Computed values

## patrónite (VS4)
r2SCAN+rVV10 results
mass per unit volume: 2.83 g/cm³
formation energy with respect to competing phases: -29 meV atom⁻¹
cohesive energy per atom: 4.11 eV/atom
experiment: density = 2.81 g/cm³ (patronite)